First-principles data

crystal  case  theory  atomic-sphere magnetic moment of the Al at t = 81.32 fs [μB]  atomic-sphere magnetic moment of the Al at t = 102.86 fs [μB]
clean (111)-oriented aluminum surface  recoil ejection of Al from the surface, single trajectory, 4.55 eV recoil of the topmost Al atom along the outward surface normal, 9 Al–Al bonds to the substrate, cell area 0.83 nm², T = 0 K  r2SCAN molecular dynamics  0.00  0.00